Simulation summary

cubic barium titanate, at 1.5 GPa by DFT-PBEsol (remark: doubtful) → hole effective mass m_h* harmonically averaged over directions 1.094 m_e
Ba₂O₆SnTi [Fm3̄m, cubic] by LAK (remark: doubtful) → hole effective mass m_h* harmonically averaged over directions 1.191 m_e
SnSi7C8 [P3m1], +2.4% biaxial strain in the (0001) plane by DFT-PBEsol → hole effective mass m_h* harmonically averaged over directions 0.630 m_e, strain-induced change in total energy 20.14 meV atom⁻¹, average in-plane stress (tensile positive) 11.68 GPa
calcite-type zinc carbonate, +1.5% biaxial strain in the (0001) plane, other dimensions held by WC → hole effective mass m_h* harmonically averaged over directions 1.727 m_e, strain-induced change in total energy 5.161 meV atom⁻¹, average in-plane stress (tensile positive) 5.651 GPa
Cs2Pb2Cl3Br3 [Cm], -0.8% biaxial strain in the (100) plane by DFT (LDA) → hole effective mass m_h* harmonically averaged over directions 0.170 m_e, strain-induced change in total energy 0.544 meV atom⁻¹, average in-plane stress (tensile positive) -0.257 GPa
Si₄Sn [Cm, monoclinic], +1% biaxial strain in the (010) plane by DFT-PBE (remark: doubtful: the gap is so narrow that the bands may be inverted) → hole effective mass m_h* harmonically averaged over directions 0.175 m_e
CdCl₄Hg [P4̄m2, tetragonal] by PBE+D3(BJ) (remark: doubtful) → hole effective mass m_h* harmonically averaged over directions 0.942 m_e
manganese sulfate [Cmcm, orthorhombic] by LDA+U → hole effective mass m_h* harmonically averaged over directions 1.116 m_e, largest local magnetic moment (spin contribution) 4.649 μ_B [measured: ordered moment 4.8 μB (orthorhombic, for Mn, 4.2 K)]
tetragonal SrHfO3 [I4/mcm] by DFT-r2SCAN (remark: doubtful) → hole effective mass m_h* harmonically averaged over directions 2.471 m_e
half-Heusler HfNiSi, +1.5% biaxial strain in the (001) plane by DFT-PBE → hole effective mass m_h* harmonically averaged over directions 0.562 m_e, strain-induced change in total energy 6.047 meV atom⁻¹, average in-plane stress (tensile positive) 4.120 GPa
cubic hafnium oxide [Fm3̄m, cubic] by DFT-PBEsol → hole effective mass m_h* harmonically averaged over directions 0.713 m_e
AlAs₆Ga₅ [Cm, monoclinic], +0.5% biaxial strain in the (001) plane by DFT-r2SCAN → hole effective mass m_h* harmonically averaged over directions 0.162 m_e, strain-induced change in total energy 0.454 meV atom⁻¹, average in-plane stress (tensile positive) 0.714 GPa